Simulation summary

Calculations on the (001) BaNi2Si2 surface (space group No. 63) (no spin) with r²SCAN yield a surface energy of 0.85 J/m2. With Slack's formula on r2SCAN's elastic constants, we obtain for iron diboride (FeB2) (space group No. 62) a lattice thermal conductivity at 300 K by Slack's formula of 90.8 W/(m K). With r2SCAN+rVV10, we obtain for Au2Ga2Mg (space group No. 164) a volume of 18.4 Å³/atom. With r2SCAN+rVV10, we obtain for AsCuGeTe (space group No. 160) a shear modulus of 21 GPa and a Young's modulus of 58 GPa. Calculations on SrCu2S2 (space group I41/amd) with r²SCAN yield a density of 4.19 g/cm³, an energy above competing phases of 42 meV/atom and a cohesive energy of 4.18 eV/atom. With r²SCAN, we obtain for the (001) bct elemental tin surface (space group No. 139) a work function of 4.10 eV. As measured, Sn (phase not stated) has a work function of 4.4 eV (value at 0 K). With PBE0, we obtain for AsInO3 (space group No. 160) a theoretical band gap of 4.98 eV. Calculations on the (101) Mn8Rh surface (space group No. 139) with r²SCAN yield a surface energy of 1.80 J/m2. With r2SCAN, for the best-conducting or the mean polarisation, we obtain for high-temperature trivanadium pentoxide (remark: above a zero of ε1 at 0.32 eV that is too damped to count) an energy of the lowest plasmon for the best-conducting or the mean polarisation of 2.12 eV. With r2SCANh, we obtain for Th2S3-type dititanium trioxide a theoretical band gap of 0.82 eV. Measurements on Ti2O3 (phase not stated) find a band gap of 0.2 eV (semiconducting phase below 390 K). Calculations on Sb4SiSnZn2 (space group No. 82) (temperature: 300, mass of: Zn, mass: 121.8) with Boltzmann equation in r2SCAN, with Zn's mass set to 121.8 yield a mean lattice thermal conductivity at 300 K by the Boltzmann equation in r2SCAN, with one element's mass changed of 8.34 W/(m K), a lattice thermal conductivity in its best direction at 300 K by the Boltzmann equation in r2SCAN, with one element's mass changed of 8.68 W/(m K), a lattice thermal conductivity in its worst direction at 300 K by the Boltzmann equation in r2SCAN, with one element's mass changed of 7.67 W/(m K), a ratio of the best direction's lattice thermal conductivity to the worst's at 300 K by the Boltzmann equation in r2SCAN, with one element's mass changed of 1.13, a mean lattice thermal conductivity with one isotope of each element at 300 K by the Boltzmann equation in r2SCAN, with one element's mass changed of 8.56 W/(m K) and a mean width of the phonons, as a share of their frequency, at 300 K by the Boltzmann equation in r2SCAN, with one element's mass changed of 0.93 %. With r2SCAN+rVV10, we obtain for CsIn3Pb (space group No. 63) a formation energy of -0.23 eV/atom.